Computed values

According to transition-state theory on rev-vdW-DF2//r2SCAN+rVV10, the reaction Ru(EtCp)(dmpd) → C14H19Ru* + H* (by C-H scission, with the H going to the surface's N; Ru(EtCp)(dmpd) = (2,4-dimethylpentadienyl)(ethylcyclopentadienyl)ruthenium) on distorted cubic TaN(100), bare (1.54 nm² cell, gas at 10 Pa) (remark: this method missed its lab check on sticking probabilities; a higher saddle may lie on the way; a structure isn't fully relaxed; crowded by its periodic images; its electronic state is in doubt; the adsorbed molecule has a nearly broken bond; the ideal slab's distortion is peculiar to this cell; the product can fall back, so it assumes a further step that takes 1 s; with estimated vibrations) has a log10 of the net rate per site in s⁻¹ at 150 °C, ignoring competing reactions of -13.4, a log10 of the net rate per site in s⁻¹ at 250 °C, ignoring competing reactions of -10.6, a log10 of the net rate per site in s⁻¹ at 350 °C, ignoring competing reactions of -8.6 and a log10 of the net rate per site in s⁻¹ at 450 °C, ignoring competing reactions of -7.2.
At the rev-vdW-DF2//r2SCAN+rVV10 level, the reaction C4H9S* → C4H9* + S* at a full inhibitor layer of butanethiol (bound by BuSH → C4H9S* + ½ H2; 6.1 per nm²) on clean (110) surface of tungsten (1.48 nm² cell) (remark: r2SCAN+rVV10 missed its lab check on layers' densities and losses; the products may lie far above their lowest places) shows a reaction energy ΔE, products in the adsorbed state of -0.28 eV.